SiO2(101) surface (α-cristobalite) bearing 4.9 OH/nm² as single silanols, reaction O-Ru(EtCp)* + H2 → O-RuH* + EtCpH (co-reactant's ligand exchange; following O-H* + Ru(EtCp)(dmpd) → O-Ru(EtCp)* + Hdmpd; the grafted Ru is bonded to one O and one OH of the surface; dmpd = 2,4-dimethylpentadienyl), slab model with a 1.63 nm² lateral cell
functional: r2SCAN+rVV10
remark: not checked against measurements; the reference surface relaxed to a lower form
binding energy before reaction (negative if bound): -0.45 eV
energy of reaction between isolated reactants and isolated products: 3.08 eV
reaction energy at the most stable site found, from separated reactants to separated products: 2.89 eV

reaction of Ti(OH)3(OTi(OH)3) with NH3 in water to yield Ti(OH)3(NH2) and Ti(OH)4, 1 molar in pure water, molecules treated as undissociated, explicit solvent omitted
functional: ωB97M-V/SMD//B3LYP-D4
remark: checked against only a few measurements
ΔG_rxn at 25 °C: 25.7 kJ mol⁻¹
reaction energy (electronic, no ZPE or thermal corrections): 30.6 kJ mol⁻¹

gaseous AlMe3(SMe2), name: (dimethyl sulfide)trimethylaluminium
functional: ωB97X-D3(BJ)
vibrational zero-point energy: 5.040 eV

an extra Mn atom in amorphous SiO2, charge +1, Fermi level at mid-gap, mean over cells' lowest sites
functional: DD-PBE0 on r2SCAN geometries
remark: not checked against measurements; a learned potential made the glass
formation energy with μ_Mn set to the energy of an isolated Mn atom: -1.53 eV

amorphous In-Ga-Zn oxide (In:Ga:Zn = 1:3:6), Zn atom (bonded to 4 O at 1.90 to 2.16 Å), defect-free, quenched sample 3
functional: r2SCAN with semicore states
remark: such values missed their lab check; a learned potential made the glass
QCC C_Q for Zn-67: 32.8 MHz

gaseous (2,4-dimethylpentadienyl)(ethylcyclopentadienyl)ruthenium (Ru(EtCp)(dmpd)), C atom (bonded to H, 2 C and Ru; C-C 1.43 Å, C-Ru 2.19 Å; one of 2 alike), isolated molecule
functional: RPBE ΔSCF on r2SCAN+rVV10 geometries
remark: its lab check passed, but lacked some of these elements
C 1s core-electron binding energy (CEBE) relative to vacuum after calibration to a single measured line: 289.78 eV
ΔE_B(C 1s) relative to C bound to 4 H in CH4(g): -1.06 eV

stepped (000-1) surface of 4H-SiC (bilayer step height), all other surface sites capped by H, reaction H(g) + SiH3* → SiH2* + H2(g) (abstraction by a radical) at a surface Si atom at a step's edge, next to an H-covered Si atom, in-plane cell area 2.62 nm²
functional: r2SCAN+rVV10
remark: not checked against measurements
energy of reaction between isolated reactants and isolated products: -0.87 eV
ΔE_rxn from the separated reactants to the adsorbed products, prior to desorption: -0.91 eV
energy required to desorb the gaseous product: 0.04 eV

gaseous benzaldehyde, O atom (bonded to C), isolated molecule
functional: r2SCAN+rVV10
length of the O–C bond: 1.21 Å

Al(CH3)2Cl* dissociation into Al(CH3)Cl* and CH3* on the Al-terminated θ-CuAl2(001) surface
functional: rev-vdW-DF2
length of the breaking Al-C bond in the transition state: 2.71 Å
magnitude of the TS imaginary frequency with the slab atoms held fixed: 94 cm^-1
total net Bader charge of the adsorbed species in the TS geometry: -0.60 e
ΔE_ZPE‡ for the forward reaction: 0.00 eV

ruthenium (P63/mmc), Sn_Ru at the prismatic ⟨a⟩ edge dislocation, 1/3⟨11-20⟩(1-100) slip system, line direction ξ = [0001], 1 defect per 8.5 Å of line length
functional: r2SCAN on PBEsol geometries
remark: this method missed its lab check in other metals
defect–dislocation binding energy, positive for attraction: 1.96 eV

N2H4* dissociation to 2 NH2* on Ir(111) pre-covered with 13.6 F atoms/nm², slab area 1.03 × 10⁻¹⁴ cm² per cell
functional: RPBE//rev-vdW-DF2
remark: no saddle, and the path may rise further
maximum energy along the proposed reaction path, relative to the adsorbed reactant: 0.87 eV
peak energy of the proposed pathway relative to the adsorbed products at infinite separation: 0.59 eV

the aqueous oxidation of the Si-Si bond of SiH(OH)2-SiH3 (a cluster model of silicon) by H2O2, 3 further explicit waters, etchant at 1 mol/L, an alternative to the lowest path found, multistep oxidation
functional: PBE0-D3(BJ)/SMD//B3LYP-D4
remark: this method missed its lab check
Δ‡G at 25 °C (greatest increase from the reactants or any preceding local minimum): 81.4 kJ mol⁻¹